{"compound": "BaTcO3(211) surface", "space_group": "Pm-3m, no. 221", "method": "DFT (r2SCAN)", "surface energy σ [J m⁻²]": 1.5}
{"compound": "MgCo3", "space_group": "Cmcm, no. 63", "method": "DFT (r2SCAN)", "computed band gap [eV]": 0.0}
{"compound": "ZnCl2", "space_group": "I-42d, no. 122", "observed": "density 2.91 g/cm³ (α)", "method": "hybrid DFT (HSE06)", "computed smallest direct band-gap energy Eg,dir [eV]": 5.70, "ρ_calc [g/cc]": 2.61, "energy relative to the most stable decomposition products [meV atom⁻¹]": -819}
{"compound": "Mo3B2", "space_group": "P4/mbm", "system": "(211) surface", "method": "DFT (r2SCAN)", "work function φ [eV]": 4.4}
{"compound": "Pd2CuAg(104) surface", "space_group": "P4/mmm, no. 123", "method": "r2SCAN+rVV10", "work function φ [eV]": 5.0}
{"compound": "Ru2Ta3O10", "space_group": "P4_2/mnm, no. 136", "method": "DFT (r2SCAN)", "formation energy per atom [eV per atom]": -2.4}
{"compound": "ZrP2(110) surface", "space_group": "I4/mcm, no. 140", "system": "sites: 2", "method": "the study of adsorption in the RPA (on RPBE's orbitals and structures)", "energy of on-top CO relative to the most favourable alternative site in the random-phase approximation [eV]": -0.32}
{"compound": "La2Se3", "space_group": "Pnma", "method": "the study of doping limits (r2SCAN, against HSE06's band edges)", "p-type pinning energy relative to the VBM [eV]": -0.03, "n-type dopability limit below the conduction-band minimum (CBM) [eV]": -1.27}
{"compound": "AgTe(11-21) surface", "space_group": "P-3m1, no. 164", "method": "r2SCAN+D4", "remark": "perhaps lowered by a distortion", "surface energy σ [J m⁻²]": 0.2}
{"compound": "CeNiZn(11-21) surface", "space_group": "P-62m, no. 189", "method": "DFT (r2SCAN)", "surface energy σ [J m⁻²]": 1.1}
{"compound": "AgCd8(211) surface", "space_group": "I4/mmm, no. 139", "method": "DFT (r2SCAN)", "work function φ [eV]": 4.1}
{"compound": "InAl4N5(312) surface", "space_group": "I-4, no. 82", "method": "DFT (r2SCAN)", "surface energy σ [J m⁻²]": 2.3}